DFT results

1. KAg [P4/mmm]: r²SCAN+D4 (remark: doubtful: the cell and its end members may not have kept one structure) ΔH_mix from the Fm-3m end members K and Ag 194.5 meV/atom